According to r2SCAN, Mg4Ag (space group No. 166) has a ΔEf of -0.01 eV/atom.
At the r2SCAN+rVV10 level, C26H36N2O2 (space group P-1) shows a ΔEf of -0.15 eV/atom.
At the r2SCAN level, CaPt2In7 (space group No. 139) shows a ΔEf of -0.54 eV/atom.
According to r2SCAN+U, Li3Mn2Cl7 (space group No. 36) has a ΔEf of -1.82 eV/atom.
At the r2SCAN level, Ru4Ga3Sn (space group No. 123) shows a ΔEf of -0.25 eV/atom.
At the r2SCAN+rVV10 level, GaCm3Br3 (space group No. 221) shows a ΔEf of -1.31 eV/atom.
At the r2SCAN level, Ca2NiRhGe4 (space group No. 38) shows a ΔEf of -0.59 eV/atom.
According to r2SCAN+rVV10, RaAcAgTe3 (space group No. 63) has a ΔEf of -1.54 eV/atom.
According to r2SCAN, Hf2CuGa (space group Amm2) has a ΔEf of -0.35 eV/atom.
According to r2SCAN, Sc6Rh5Pd (space group Immm) has a ΔEf of -1.04 eV/atom.
According to r2SCAN, La4Sn5Ge2 (space group No. 10) has a ΔEf of -0.79 eV/atom.
At the r2SCAN level, FeRh3Al2 (space group No. 123) shows a ΔEf of -0.86 eV/atom.
According to r2SCAN, Pd5Au6In (space group No. 65) has a ΔEf of -0.20 eV/atom.
According to r2SCAN, Ba4Sn2F (space group No. 139) has a ΔEf of -1.43 eV/atom.
At the r2SCAN+rVV10 level, Ba2Sr4Bi3F2 (space group I4/mmm) shows a ΔEf of -1.92 eV/atom.
According to r2SCAN+rVV10, C2H6O6Sr (space group No. 19) has a ΔEf of -1.40 eV/atom.